BaZn2O3 (barium zinc oxide) in Immm, #71; vdW-DF3-opt2; net moment 0.0 μB/atom
In2AgSbTe2 in I-4m2, #119; HSE06+D3; net moment 0.0 μB/atom
SrCaZn3 in Cmcm; r2SCAN+rVV10; net moment 0.0 μB/atom
Y2Mo3O12 (yttrium molybdenum oxide) in Pba2, #32; HSE; net moment 0.0 μB/atom
Y2O2CN2 in P-3m1, #164; r²SCAN; net moment 0.0 μB/atom
Ca2Ru2Al in Immm; r²SCAN; net moment 0.0 μB/atom
AgMg2GaTe4 (silver magnesium gallium telluride) in I-42m, #121; r2SCAN+rVV10; net moment 0.0 μB/atom
Hg5Ga2S8 (mercury gallium sulfide) in I-4m2, #119; r2SCAN+rVV10; net moment 0.0 μB/atom
CaBeO2 (calcium beryllium oxide) in I-42d, #122; r²SCAN; net moment 0.0 μB/atom
SnZnCu2TeSe3 in P1, #1; r²SCAN; net moment 0.0 μB/atom
ScMg2Zn in Pmma; r²SCAN; net moment 0.0 μB/atom
Y2AuTe in Cmcm; r2SCAN+rVV10; net moment 0.0 μB/atom
KTaS5 (potassium tantalum sulfide) in P2_1/c, #14; r2SCANh; net moment 0.0 μB/atom
Fe2Ba2OS2F2 in I4/mmm, #139; r²SCAN; net moment 0.0 μB/atom
Zr3SiO8 in I-42m; LDA; net moment 0.0 μB/atom
Cd2GeS4 in I-42m, #121; HSE; net moment 0.0 μB/atom